First-principles data

Crystal  Space group  Case  Method  Remark  Result
intermetallic ZrAuGa  P-6m2  gap: HSE06, wavelength: 193, period: 100, width: 30, height: 150  Meep, on PBEsol  -  wire-grid extinction ratio at 193 nm 19.1 dB; wire-grid transmittance at 193 nm 34 %
intermetallic Nd5Ga2  C2/c  -  r2SCAN  4f moments left out  largest atomic moment 0.22 μB; magnetisation 0.16 T; size of the spin polarisation at Fermi level 33 %; lead of parallel spins over the best other order 8 meV per magnetic atom
SrSn3Se4  R-3m  -  optB86b-vdW  -  calculated band gap 0.17 eV
Lu3Sb5O12  I-43m  -  r2SCAN  -  volume 15.2 Å³ per atom